DFT results

We ran r²SCAN+D3(BJ) on HfTe₈VZr₂ (P2/m) and found that its a is 6.815 Å, its lattice constant b is 3.906 Å and its lattice parameter c is 13.24 Å. We ran r²SCAN on Co₂Cu₅Pt (Cmmm) and found that its a is 5.135 Å, its lattice constant b is 7.227 Å and its lattice parameter c is 5.199 Å. When a substitutional K impurity at the Ba site (13-fold site) in Ba₅GaSi₂ (Fmmm) (1 in 20) is calculated with r²SCAN, the a is 11.99 Å, the lattice constant b is 12.09 Å, the lattice parameter c is 17.14 Å, the mean distance between the dopant and its 13 nearest neighbours is 4.007 Å and the relative change in volume per atom is -0.245 %. We ran r²SCAN on In substituting for Si (site 3 of 4) in HfSi2C3 (P3m1) (1 in 16) and found that its a is 3.250 Å, its lattice parameter c is 16.24 Å, its mean distance between the dopant and its 4 nearest neighbours is 2.184 Å and its relative change in volume per atom is 2.060 %. When a sheet of PdSeO3 is calculated with r²SCAN, the a is 6.581 Å, the lattice constant b is 7.147 Å and the thickness t measured between outermost atomic centres is 4.380 Å. We ran r²SCAN on Al₄Cu₂Ti (R3m) and found that its a is 2.814 Å, its lattice parameter c is 45.29 Å, its density is 4.538 g/cm³, its average nearest-neighbour interatomic distance is 2.654 Å and its minimum nearest-neighbour distance is 2.540 Å. When a substitutional Sb impurity at the Te site in Al₂CaTe₄ (I422) (1 in 16) is calculated with r²SCAN, the a is 8.180 Å, the lattice parameter c is 6.709 Å, the mean distance between the dopant and its 2 nearest neighbours is 2.674 Å and the relative change in volume per atom is -0.197 %. We ran r²SCAN on a substitutional Pb impurity at the Al site (site 2 of 6) in Al₆As₇B (R3m) (1 in 24) and found that its a is 3.955 Å, its lattice parameter c is 68.15 Å, its mean distance between the dopant and its 4 nearest neighbours is 2.707 Å and its relative change in volume per atom is 1.496 %.